First-principles data

Crystal  Space group  Theory  Remark  Result
interface of In₀.₆₂₅Al₀.₃₇₅P with Zn₀.₇₅Cd₀.₂₅Se grown on In₀.₂₅Ga₀.₇₅As(110)  -  HSE06 + spin-orbit coupling  -  valence band offset of In₀.₆₂₅Al₀.₃₇₅P with respect to Zn₀.₇₅Cd₀.₂₅Se 0.288 eV; calculated E_g(In₀.₆₂₅Al₀.₃₇₅P) 2.17 eV; calculated E_g(Zn₀.₇₅Cd₀.₂₅Se) 1.99 eV
cubic PbF₂(110) on a tetragonal InGaAs₂(100) [zincblende (110)] substrate  -  r2SCAN+rVV10 with HSE06 band edges  -  valence band offset of PbF₂ with respect to InGaAs₂ -3.43 eV; conduction band offset of PbF₂ with respect to InGaAs₂ 1.43 eV
beta-tridymite SiO2  P63/mmc  DD-r2SCANH  -  bandgap difference (lowest direct − fundamental, DD-r2SCANH) 0.00 eV
interface of In₀.₃₇₅Ga₀.₆₂₅N with In₀.₁₈₇₅Ga₀.₈₁₂₅N grown on ZnO(0001)  -  HSE06 + spin-orbit coupling  this method failed a lab check: barrier for holes  valence band offset of In₀.₃₇₅Ga₀.₆₂₅N with respect to In₀.₁₈₇₅Ga₀.₈₁₂₅N 0.122 eV